DFT results

Crystal, Symmetry, Method, Remark, Result
ZnAuTi4, P4/mmm, PBEsol, -, electronic density of states near the Fermi level (within about 0.2 eV) 0.702 states/eV per atom; G_H 60.01 GPa; modulus of elasticity (Hill average) 156.9 GPa; C11 214.2 GPa; C12 71.04 GPa; C13 124.7 GPa
ZnPdZrMg, F-43m, r2SCAN, -, electronic density of states near the Fermi level (within about 0.2 eV) 0.474 states/eV per atom; avg. Fermi velocity v_F 4.233 10⁵ m/s; ħω_p (directional average) 3.743 eV; orientation-averaged ρλ product 17.25 10⁻¹⁶ Ω m²
PdNbTiHf, P4mm, AM05+SOC, -, electronic density of states near the Fermi level (within about 0.2 eV) 0.853 states/eV per atom; avg. Fermi velocity v_F 3.740 10⁵ m/s
AuCrTe4, P2/m, PBEsol+SOC, not the ground state, electronic density of states near the Fermi level (within about 0.2 eV) 0.334 states/eV per atom; max. atomic spin moment m_s 2.954 Bohr magnetons; maximum magnitude of the site-projected orbital moment 0.004 Bohr magnetons